First-principles data

According to r2SCAN, hafnium digermanide (space group Immm) has a theoretical density of 9.92 g/cm^3, an E_coh per atom of 5.10 eV per atom and a total DOS at the Fermi energy of 0.286 per eV per atom.

At the r2SCAN+rVV10 level, K2HgSnS4 (space group I-42m) shows a theoretical density of 4.35 g/cm^3, a decomposition energy ΔE_d (compound minus competing phases) of -15 meV per atom and an E_coh per atom of 3.20 eV per atom.

At the r2SCAN level, Ca₂MgIr₂ (space group P4/mbm) shows a theoretical density of 7.59 g/cm^3, a decomposition energy ΔE_d (compound minus competing phases) of 115 meV per atom, an E_coh per atom of 4.35 eV per atom and a total DOS at the Fermi energy of 0.46 per eV per atom.

According to rev-vdW-DF2, Ta₂Se (space group P4/nmm) has a theoretical density of 12.92 g/cm^3 and a total DOS at the Fermi energy of 0.651 per eV per atom.

At the r2SCAN level, Na9Ir8O24 (space group P-1) shows a theoretical density of 7.03 g/cm^3, a decomposition energy ΔE_d (compound minus competing phases) of 27 meV per atom, an E_coh per atom of 4.49 eV per atom and a total DOS at the Fermi energy of 0.21 per eV per atom.

According to r2SCAN+U, manganese chromate (space group Cmcm) has a theoretical density of 3.74 g/cm^3 and a decomposition energy ΔE_d (compound minus competing phases) of 68 meV per atom.

At the r2SCAN+rVV10 level, CaBi2O4 (space group C2/m) shows a theoretical density of 7.40 g/cm^3, a decomposition energy ΔE_d (compound minus competing phases) of 27 meV per atom and an E_coh per atom of 4.57 eV per atom.

At the r2SCAN+rVV10 level, MoO2Cl2 (space group Fmm2) shows a theoretical density of 3.17 g/cm^3, a decomposition energy ΔE_d (compound minus competing phases) of -36 meV per atom and an E_coh per atom of 4.52 eV per atom. In experiments on MoO2Cl2 (phase not stated), the density is 3.31 g/cm³ (290 K).

According to r2SCAN, Be2AsBr (space group I-42d) has a theoretical density of 3.83 g/cm^3, a decomposition energy ΔE_d (compound minus competing phases) of 121 meV per atom and an E_coh per atom of 3.38 eV per atom.

At the r2SCAN level, Ti16N17 (space group P-6m2) shows a theoretical density of 5.31 g/cm^3, a decomposition energy ΔE_d (compound minus competing phases) of 74 meV per atom, an E_coh per atom of 6.57 eV per atom and a total DOS at the Fermi energy of 0.37 per eV per atom.

At the r2SCAN level, FeCo₂ (space group I4/mmm) shows a theoretical density of 8.55 g/cm^3, a decomposition energy ΔE_d (compound minus competing phases) of 7 meV per atom, an E_coh per atom of 4.85 eV per atom and a total DOS at the Fermi energy of 0.62 per eV per atom.

According to r2SCAN, UNTe (space group P4/nmm) has a theoretical density of 8.92 g/cm^3 and an E_coh per atom of 5.50 eV per atom. In experiments on UNTe (PbFCl type, P4/nmm), the density is 10.24 g/cm³ (measured directly, not X-ray density, direct density measurement).

At the r2SCAN level, ErPt (space group Pnma) (NM calculation) shows a theoretical density of 14.21 g/cm^3 and a total DOS at the Fermi energy of 0.518 per eV per atom.

According to r2SCAN, Pt4Ga3Ge4 (space group R-3m) has a theoretical density of 11.16 g/cm^3, a decomposition energy ΔE_d (compound minus competing phases) of 42 meV per atom, an E_coh per atom of 4.69 eV per atom and a total DOS at the Fermi energy of 0.20 per eV per atom.

According to r2SCAN+rVV10, Lu₂NiSb₂ (space group I4̄2d) has a theoretical density of 9.36 g/cm^3, a decomposition energy ΔE_d (compound minus competing phases) of 34 meV per atom, an E_coh per atom of 4.97 eV per atom and a total DOS at the Fermi energy of 0.15 per eV per atom.

According to r2SCAN, Sr₄ScIrSb₂O₁₂ (space group R3̄) has a theoretical density of 6.60 g/cm^3, a decomposition energy ΔE_d (compound minus competing phases) of 43 meV per atom and an E_coh per atom of 5.36 eV per atom.

At the r2SCAN level, HfZr₄N₄ (space group I4/m) shows a theoretical density of 8.29 g/cm^3, a decomposition energy ΔE_d (compound minus competing phases) of 27 meV per atom, an E_coh per atom of 7.11 eV per atom and a total DOS at the Fermi energy of 0.45 per eV per atom.

According to r2SCAN, GaSn₂TaO₆ (space group R3) has a theoretical density of 5.84 g/cm^3, a decomposition energy ΔE_d (compound minus competing phases) of 56 meV per atom and an E_coh per atom of 5.56 eV per atom.

According to r2SCAN, Sc₂Zr₅GeS₁₄ (space group P1̄) has a theoretical density of 3.40 g/cm^3 and an E_coh per atom of 5.43 eV per atom.

According to r2SCAN, Nd₆Dy₉H₄O₁₅F₁₁ (space group Cm) has a theoretical density of 7.53 g/cm^3 and a decomposition energy ΔE_d (compound minus competing phases) of 28 meV per atom.

According to r2SCAN+rVV10, alpha-lanthanum(III) sulfide has a theoretical density of 4.98 g/cm^3, a decomposition energy ΔE_d (compound minus competing phases) of -77 meV per atom and an E_coh per atom of 6.08 eV per atom. As measured, it has a density of 4.9 g/cm³ (α, pycnometry). As measured, La2S3 (phase not stated) has a cohesive energy of 5.9288 eV per atom.

At the r2SCAN level, palladium diphosphide (space group C2/c) shows a theoretical density of 5.52 g/cm^3 and an E_coh per atom of 4.12 eV per atom. In the lab, PdP2 (C2/c) shows a density of 5.631 g/cm³ (NiP2 type, calculated from the unit cell).

According to r2SCAN, Y2Cu5Be2Al3 (space group Pmmn) has a theoretical density of 5.56 g/cm^3, a decomposition energy ΔE_d (compound minus competing phases) of 10 meV per atom, an E_coh per atom of 4.22 eV per atom and a total DOS at the Fermi energy of 0.37 per eV per atom.

According to r2SCAN, CuSiB₆ (space group Cmce) has a theoretical density of 3.65 g/cm^3, a decomposition energy ΔE_d (compound minus competing phases) of 55 meV per atom and an E_coh per atom of 5.69 eV per atom.